BaPd2GeAs (space group No. 139) by r2SCAN meta-GGA → unscreened intraband plasma energy 4.47 eV, unscreened plasma energy (minimum over polarisation directions) 2.59 eV, lowest plasmon energy 12.51 eV, localised surface plasmon Q factor (−ε1/ε2) for 633 nm light 0.22, percentage of solar radiation absorbed by an opaque slab 43 %, daylight transmittance of a 10 nm film 41 %
Ho2Pd2Pb (space group No. 127) by r2SCAN meta-GGA → unscreened intraband plasma energy 4.41 eV, unscreened plasma energy (minimum over polarisation directions) 3.70 eV, lowest plasmon energy 13.21 eV, localised surface plasmon Q factor (−ε1/ε2) for 633 nm light 0.01, percentage of solar radiation absorbed by an opaque slab 41 %, daylight transmittance of a 10 nm film 26 %
La2Mg4RuIr (space group Amm2) by r2SCAN meta-GGA → unscreened intraband plasma energy 2.85 eV, unscreened plasma energy (minimum over polarisation directions) 2.18 eV, lowest plasmon energy 11.69 eV, localised surface plasmon Q factor (−ε1/ε2) for 633 nm light 0.01, percentage of solar radiation absorbed by an opaque slab 43 %, daylight transmittance of a 10 nm film 27 %
CaLaY2Te4 (space group P2/m) by r²SCAN+rVV10 → unscreened intraband plasma energy 4.14 eV, unscreened plasma energy (minimum over polarisation directions) 3.89 eV, lowest plasmon energy 15.19 eV, percentage of solar radiation absorbed by an opaque slab 54 %, daylight transmittance of a 10 nm film 80 %, hyperbolic bandwidth 0.00 eV
Heusler DyAu2In by r2SCAN meta-GGA → unscreened intraband plasma energy 6.44 eV, lowest plasmon energy 12.40 eV, localised surface plasmon Q factor (−ε1/ε2) for 633 nm light 1.7, percentage of solar radiation absorbed by an opaque slab 27 %, daylight transmittance of a 10 nm film 37 %, mean interband ε″ (800–2500 nm) 40
HfCoAl2 (space group No. 63) by r2SCAN meta-GGA → unscreened intraband plasma energy 3.92 eV, unscreened plasma energy (minimum over polarisation directions) 2.80 eV, lowest plasmon energy 18.00 eV, percentage of solar radiation absorbed by an opaque slab 44 %, daylight transmittance of a 10 nm film 22 %, hyperbolic bandwidth 0.00 eV
BaZn2In2 (space group No. 129) by r2SCAN meta-GGA → unscreened intraband plasma energy 5.30 eV, unscreened plasma energy (minimum over polarisation directions) 4.75 eV, lowest plasmon energy 10.42 eV, localised surface plasmon Q factor (−ε1/ε2) for 633 nm light 0.23, percentage of solar radiation absorbed by an opaque slab 38 %, daylight transmittance of a 10 nm film 27 %
InBi (space group Fm-3m) by r²SCAN+rVV10 → unscreened intraband plasma energy 8.26 eV, lowest plasmon energy 13.27 eV, localised surface plasmon Q factor (−ε1/ε2) for 633 nm light 1.4, percentage of solar radiation absorbed by an opaque slab 19 %, daylight transmittance of a 10 nm film 16 %, mean interband ε″ (800–2500 nm) 26
Zr2IrGa3 (space group No. 8) by r2SCAN meta-GGA → unscreened intraband plasma energy 3.11 eV, unscreened plasma energy (minimum over polarisation directions) 2.75 eV, lowest plasmon energy 16.98 eV, percentage of solar radiation absorbed by an opaque slab 45 %, daylight transmittance of a 10 nm film 24 %, hyperbolic bandwidth 0.00 eV
Ca2YCu9 (space group No. 166) by r2SCAN meta-GGA → unscreened intraband plasma energy 4.18 eV, unscreened plasma energy (minimum over polarisation directions) 4.00 eV, lowest plasmon energy 9.43 eV, localised surface plasmon Q factor (−ε1/ε2) for 633 nm light 0.83, percentage of solar radiation absorbed by an opaque slab 28 %, daylight transmittance of a 10 nm film 38 %
MgCu8 (space group No. 139) by r2SCAN meta-GGA → unscreened intraband plasma energy 7.91 eV, unscreened plasma energy (minimum over polarisation directions) 7.67 eV, lowest plasmon energy 10.12 eV, localised surface plasmon Q factor (−ε1/ε2) for 633 nm light 2.5, percentage of solar radiation absorbed by an opaque slab 18 %, daylight transmittance of a 10 nm film 46 %
WMo4Cr (space group No. 123) by r2SCAN meta-GGA → unscreened intraband plasma energy 6.43 eV, unscreened plasma energy (minimum over polarisation directions) 6.31 eV, lowest plasmon energy 11.11 eV, percentage of solar radiation absorbed by an opaque slab 35 %, daylight transmittance of a 10 nm film 14 %, hyperbolic bandwidth 0.00 eV
CoPd4Au (space group No. 47) by r2SCAN meta-GGA → unscreened intraband plasma energy 5.49 eV, unscreened plasma energy (minimum over polarisation directions) 4.82 eV, localised surface plasmon Q factor (−ε1/ε2) for 633 nm light 0.65, percentage of solar radiation absorbed by an opaque slab 31 %, daylight transmittance of a 10 nm film 23 %, hyperbolic bandwidth 0.00 eV
Ag4Al (space group No. 198) by r2SCAN meta-GGA → unscreened intraband plasma energy 3.65 eV, localised surface plasmon Q factor (−ε1/ε2) for 633 nm light 0.66, percentage of solar radiation absorbed by an opaque slab 28 %, daylight transmittance of a 10 nm film 19 %, mean interband ε″ (800–2500 nm) 63
TaNbZn4 (space group No. 216) by r2SCAN meta-GGA → unscreened intraband plasma energy 3.97 eV, lowest plasmon energy 15.99 eV, percentage of solar radiation absorbed by an opaque slab 43 %, daylight transmittance of a 10 nm film 25 %, mean interband ε″ (800–2500 nm) 38
ZrTi5Mn4 (space group No. 123) by r2SCAN meta-GGA → unscreened intraband plasma energy 3.99 eV, unscreened plasma energy (minimum over polarisation directions) 2.44 eV, lowest plasmon energy 9.75 eV, percentage of solar radiation absorbed by an opaque slab 41 %, daylight transmittance of a 10 nm film 22 %, hyperbolic bandwidth 0.00 eV